Calculated properties

MgNiO3 (R-3), (01-12) surface, ending in O over O and Mg, from the bulk band edges; HSE06; electron affinity: 4.55 eV
CrB-type ZrAl (#63), neutral Vac_{Al}, Al-rich chemical potentials; r2SCAN; unrelaxed formation energy: 3.03 eV
Sr2MnZrS5 (#36), (130) surface plane, 2 S termination above S, from the bulk band edges; HSE06; ionization potential: 6.06 eV
BaNi2Ga (#166), (10-14) surface plane, Ni termination above BaGa; r2SCAN; surface energy: 0.95 J/m2